DFT results

formula	symmetry	method	remark	alloy formation enthalpy from the C2/m parent compounds Co$_3$NiSe$_8$ and Co$_3$NiS$_8$ [meV per atom]
NiCo$_3$Se$_4$S$_4$	C2/m	r²SCAN	doubtful: it includes the strain energy of another functional's geometry	-0.196